Simulation summary

Task: estimate the r2SCAN on HSE06 geometries result for a Cr(Ga) center in α-GaN (charge +1, spin 1, about C3v symmetry).
Answer: total spin population on the Cr atoms 1.94 electrons, total spin population on the Ga atoms 0.10 electrons and total spin population on the N atoms -0.04 electrons